DFT results

- amorphous InGaZnO₄, O atom (bonded to 2 In and 1 Ga; 3.44 Å from the defect) at interstitial H (charge +1; as a hydroxyl; nearest metals Zn at 2.2 Å, Ga at 2.4 Å, In at 2.7 Å, Ga at 2.8 Å and In at 2.9 Å): r2SCAN (remark: not checked against measurements; a learned potential made the glass; without the cell's charged background, about 0.2 eV higher per unit of positive charge; with the core hole its sign may differ) initial-state O 1s binding-energy shift (relative to its element's mean in the defect-free film) -0.80 eV, initial-state O 1s binding-energy shift (relative to the same atom without the defect) -0.01 eV
- amorphous In-Ga-Zn oxide (In:Ga:Zn = 3:2:1), O atom (bonded to 3 In and 1 Ga; 3.59 Å from the defect) at interstitial H (charge -1; as a hydroxyl; nearest metals Ga at 2.4 Å, Zn at 2.6 Å, In at 2.7 Å, Ga at 2.8 Å and In at 2.9 Å): r2SCAN (remark: not checked against measurements; a learned potential made the glass; it may ionize in a larger cell; metals trap two of the electrons, and in HSE06 such forms are almost never as stable as charge +1; without the cell's charged background, about 0.2 eV higher per unit of positive charge; with the core hole its sign may differ) initial-state O 1s binding-energy shift (relative to its element's mean in the defect-free film) 0.32 eV, initial-state O 1s binding-energy shift (relative to the same atom without the defect) 0.01 eV
- amorphous mixed oxide of indium, gallium and zinc in the atomic proportions 4:2:3, O atom (bonded to 2 Ga and 1 Zn; 1.99 Å from the defect) at interstitial H (charge -1; as a hydroxyl; nearest metals Ga at 2.4 Å, Zn at 2.5 Å, Ga at 2.8 Å, Ga at 2.9 Å and In at 3.0 Å): r2SCAN (remark: not checked against measurements; a learned potential made the glass; it may ionize in a larger cell; metals trap two of the electrons, and in HSE06 such forms are almost never as stable as charge +1; includes a lasting rearrangement of the glass; without the cell's charged background, about 0.2 eV higher per unit of positive charge; with the core hole its sign may differ) initial-state O 1s binding-energy shift (relative to its element's mean in the defect-free film) 0.17 eV, initial-state O 1s binding-energy shift (relative to the same atom without the defect) 0.29 eV
- amorphous mixed oxide of indium, gallium and zinc in the atomic proportions 1:3:2, O atom (of a hydroxyl; neighbours Ga at 2.01 Å (which has 5 O), Zn at 2.14 Å (4 O), In at 2.33 Å (6 O); H at 0.985 Å; 0.98 Å from the defect) at interstitial H (charge +1; as a hydroxyl; nearest metals Ga at 2.5 Å, Zn at 2.7 Å, In at 2.8 Å, Ga at 3.4 Å and Ga at 3.4 Å): r2SCAN (remark: not checked against measurements; a learned potential made the glass; without the cell's charged background, about 0.2 eV higher per unit of positive charge; with the core hole its sign may differ) initial-state O 1s binding-energy shift (relative to its element's mean in the defect-free film) 1.42 eV, initial-state O 1s binding-energy shift (relative to the same atom without the defect) 1.41 eV
- amorphous In-Ga-Zn oxide (In:Ga:Zn = 2:1:1), O atom (bonded to 1 In and 2 Ga; 2.80 Å from the defect) at an O vacancy holding one H (charge -1; as H on metal; the missing O was bonded to 1 Ga and 2 Zn; nearest metals Zn at 1.6 Å, Ga at 1.6 Å, Zn at 2.2 Å, Zn at 2.6 Å and In at 3.3 Å): r2SCAN (remark: not checked against measurements; a learned potential made the glass; the structure isn't a minimum in HSE06; it may ionize in a larger cell; metals trap two of the electrons, and in HSE06 such forms are almost never as stable as charge +1; without the cell's charged background, about 0.2 eV higher per unit of positive charge; with the core hole its sign may differ) initial-state O 1s binding-energy shift (relative to its element's mean in the defect-free film) 0.24 eV, initial-state O 1s binding-energy shift (relative to the same atom without the defect) 0.01 eV
- amorphous ternary oxide containing indium and zinc in a mole ratio of 1 to 1, O atom (bonded to 2 In and 2 Zn; 2.74 Å from the defect) at interstitial H (charge +1; as a hydroxyl; nearest metals In at 2.3 Å, Zn at 2.5 Å, In at 2.6 Å, In at 2.6 Å and In at 2.9 Å): r2SCAN (remark: not checked against measurements; a learned potential made the glass; without the cell's charged background, about 0.2 eV higher per unit of positive charge; with the core hole its sign may differ) initial-state O 1s binding-energy shift (relative to its element's mean in the defect-free film) 0.18 eV, initial-state O 1s binding-energy shift (relative to the same atom without the defect) 0.05 eV